Simulation summary

We ran HSE06 on r²SCAN geometries on an In atom (neighbours O at 2.06, 2.07 and 2.07 Å; nearest metal Ga at 3.05 Å; 1.63 Å from the defect) with the most spin in its sphere at an O vacancy (charge +1; the missing O was bonded to 2 In and 1 Ga; nearest metals In at 1.6 Å, Ga at 1.9 Å, Zn at 2.5 Å, In at 2.8 Å and Ga at 3.0 Å) in amorphous InGaZnO4 of low density (4.75 g/cm³) (remark: not checked against measurements; a learned potential made the glass; this method's Ga and In couplings were 30 to 70% too small in two measured radicals; the isotropic part lacks core polarization; this form is never the stable one in HSE06) and found that its isotropic ¹¹⁵In HFCC is 1972 MHz, its principal ¹¹⁵In hyperfine coupling constant of least magnitude is 1874 MHz, its intermediate-magnitude principal value of the ¹¹⁵In hyperfine tensor is 1881 MHz and its ¹¹⁵In HFCC (largest-magnitude principal component) is 2161 MHz.